Computed values

PdAl2 [Fm-3m], neutral N interstitial, 48-atom cell, Al-rich by r²SCAN (remark: doubtful) => ΔEf 0.66 eV
hafnium titanium silicide (HfTi₃Si₈) [Amm2], V_Ti⁰ defect (site 2 of 2), 36-atom cell, from the pure elements by r²SCAN => ΔEf 3.09 eV
manganous sulfide [R3̄m], Oᵢ⁰ defect, 28-atom cell, Mn-rich by GGA-PBE (remark: doubtful: it includes the strain energy of another functional's geometry) => ΔEf 0.66 eV
Ta₂AgAl₅ intermetallic [P4/mmm], V_Al⁰ defect (next to 8 Al and 4 Ta), 32-atom cell, from the pure elements by SevenNet-l3i5 (machine-learned potential) => ΔEf 2.03 eV